First-principles data

YAgAl [P-6m2], (11-20) surface, 4.6 Å film by r2SCAN+D3(BJ)-ATM (remark: doubtful: the cells may differ in a second way, such as a distortion that only some of them made, so their differences needn't come from the stated change) => γ_surf 1.50 J/m2
TiTe [P4/nmm, tetragonal], free-standing 2D crystal, 3-layer by r2SCAN => WF 3.82 eV
BaNiSnGe2 [I4mm] by PBEsol => c33 119.7 GPa, c44 45.82 GPa, polycrystalline Poisson's ratio ν (Hill average) 0.268, aggregate compressional wave velocity VP 4.257 km s⁻¹, transverse elastic wave velocity in the polycrystal 2.397 km s⁻¹, Debye temperature (elastic) 286.0 K
6H-BaFeO3 [P6_3/mmc, hexagonal], Eu-for-Ba substitution (Eu_Ba) (site 2 of 2), site fraction 1/6 by PBEsol => electronic DOS in a window of about ±0.4 eV centered on the Fermi energy 0.527 states/eV per atom, spin polarization P close to the Fermi level 15.70 %, net spin magnetisation per cell 25.96 μ_B, largest on-site spin moment 6.453 μ_B
KHfTe2 [R3m, rhombohedral] by TPSS => electronic DOS in a window of about ±0.4 eV centered on the Fermi energy 0.473 states/eV per atom
Hf3Zr4CN6 [P1] by OFR2 => electronic DOS in a window of about ±0.4 eV centered on the Fermi energy 0.299 states/eV per atom
Sc4Ru3Si [P4/mmm], (110) surface, 6.9 Å film by r2SCAN+SOC (remark: doubtful: it includes the strain energy of another functional's geometry) => γ_surf 1.93 J/m2
Ba3La3As2PSe3 [Cm, monoclinic] by MACE-MPA-0 (machine-learned potential) => G_Hill 30.10 GPa, Young's modulus E in the Hill approximation 75.28 GPa, ω_max(Γ) of the simulation cell 194.2 cm⁻¹, mixing enthalpy with respect to R3m BaLaPSe and R3m BaLaAsSe -0.005 meV per atom, polycrystalline Poisson's ratio ν (Hill average) 0.251, aggregate compressional wave velocity VP 4.159 km s⁻¹
1T-VSe2 [P-3m1, trigonal] by BEEF-vdW (remark: doubtful: it relaxed to a cell whose proportions differ from the given one's by over 8%) => electronic DOS in a window of about ±0.4 eV centered on the Fermi energy 0.671 states/eV per atom, spin polarization P close to the Fermi level 27.83 %, largest on-site spin moment 0.867 μ_B
MgSc3Ru2(110) surface [P4/mmm, tetragonal], 6.8 Å slab by HISS => electronic DOS in a window of about ±0.2 eV centered on the Fermi energy 0.523 states/eV per atom
Ru2Ni2Cu3(11-20) surface [R3m, rhombohedral], 6.4 Å slab by PBEsol => net spin moment 0.12 μB/atom
Pd25Ge9 [P-3, trigonal], Au-for-Pd substitution (Au_Pd) (next to 3 Ge and 9 Pd), site fraction 1/25 by r2SCAN => length of lattice vector a 7.417 Å, length of lattice vector c 10.68 Å, average distance from the impurity site to the 12 nearest atoms 2.796 Å, change in average atomic volume 0.648 %
La6IrTe2 [P31m, trigonal], neutral antisite Ir on the Te sublattice (Ir_Te), 27-atom supercell by r2SCAN => mean radial displacement of the defect's first coordination shell (positive outward) -0.186 Å, max. displacement of host atoms 0.623 Å
Eu2PBr [R-3m, rhombohedral] by r2SCAN => electronic DOS in a window of about ±0.2 eV centered on the Fermi energy 1.910 states/eV per atom, mean Fermi velocity ⟨vF⟩ 0.505 10⁵ m/s, spin polarization P close to the Fermi level 96.78 %, largest on-site spin moment 6.520 μ_B
LaCo [P6_3/mmc, hexagonal], Au-for-Co substitution (Au_Co), site fraction 1/16 by r2SCAN (remark: doubtful: it includes the strain energy of another functional's geometry) => substitution energy -0.81 eV
NiO2 [R-3m], sheet, 1 layer by HSE12 => calculated direct band gap 3.667 eV, hole conductivity effective mass (directional harmonic mean) 1.576 m_e
MgZn2HgSTe3 [Pm, monoclinic] by TPSSh => average volume per atom 29.1 Å^3/atom
Au4In3Sb [I4/mmm, tetragonal] by r2SCAN+SOC (remark: doubtful) => electronic DOS in a window of about ±0.4 eV centered on the Fermi energy 0.325 states/eV per atom
TiMo3Te8 [Pmm2, orthorhombic] by r2SCAN+rVV10 => electronic DOS in a window of about ±0.4 eV centered on the Fermi energy 0.425 states/eV per atom
HfZr5TiN7 [Cm, monoclinic] by HSE06 => electronic DOS in a window of about ±0.4 eV centered on the Fermi energy 0.291 states/eV per atom
Sr2RuH6(111) surface [Fm-3m, cubic], 13.0 Å slab by PET-OMAD-S (machine-learned potential) => γ_surf 0.44 J/m2
ZrSnO4(100) surface [I-4m2, tetragonal], 5.9 Å slab by HSE06 => calculated band-gap energy 4.13 eV
Sc4RhPd3 [P4/mmm], (110) surface, 6.8 Å film by r2SCAN => WF 3.76 eV
ScRhCuSi2(100) surface [I-4m2, tetragonal], 3.8 Å slab by HSE06 (remark: doubtful: it includes the strain energy of another functional's geometry) => γ_surf 1.72 J/m2